Calculated properties

r²SCAN+rVV10 with HSE06 band edges run on SnTe (100) [Fm-3m] on CaO2 (001) [I4/mmm], fit 2 finished: VBO (SnTe − CaO2) = 2.18 eV, CBO (SnTe − CaO2) = -2.68 eV
r²SCAN+rVV10 with HSE06 band edges run on Cu2CdGeTe4 (001) [I-42m] on BaZrN2 (001) [P4/nmm] finished: VBO (Cu2CdGeTe4 − BaZrN2) = 0.106 eV, CBO (Cu2CdGeTe4 − BaZrN2) = -1.35 eV
r²SCAN+rVV10 with HSE06 band edges run on CaCN2 (01-12) [R-3m] on LiF (100) [Fm-3m] finished: VBO (CaCN2 − LiF) = 4.17 eV, CBO (CaCN2 − LiF) = -2.83 eV
r²SCAN+rVV10 with HSE06 band edges run on Fm-3m BaO(100) on P-43m Cu3TaSe4(110), fit 2 finished: VBO (BaO − Cu3TaSe4) = -0.481 eV, CBO (BaO − Cu3TaSe4) = 0.352 eV
r²SCAN+rVV10 with HSE06 band edges run on La2Hf2O7 (110) [Fd-3m] on KMgF3 (110) [Pm-3m] finished: VBO (La2Hf2O7 − KMgF3) = 3.48 eV, CBO (La2Hf2O7 − KMgF3) = -0.416 eV
r²SCAN+rVV10 with HSE06 band edges run on ZnAl2S4 (111) [Fd-3m] on Cu2ZnSiS4 (010) [Pmn21] finished: VBO (ZnAl2S4 − Cu2ZnSiS4) = -0.554 eV, CBO (ZnAl2S4 − Cu2ZnSiS4) = 0.159 eV
r²SCAN+rVV10 with HSE06 band edges run on SrMg2Sb2 (10-11) [P-3m1] on HfGeO4 (103) [I41/a] finished: VBO (SrMg2Sb2 − HfGeO4) = 2.91 eV, CBO (SrMg2Sb2 − HfGeO4) = -2.04 eV
r²SCAN+rVV10 with HSE06 band edges run on F-43m ZnSe(110) on Pbcn CaNb2O6(100) finished: VBO (ZnSe − CaNb2O6) = 1.82 eV, CBO (ZnSe − CaNb2O6) = -1.12 eV